Computed values

GW (G0W0@HSE06) predicts that monoclinic Cd₂Zn₂TeSe₃ (space group C2, #5) has a calculated energy band gap of 2.2 eV.
hybrid DFT (HSE06) gives trigonal LiCaCrF₆ (space group P-31c, #163) a calculated energy band gap of 6.1 eV.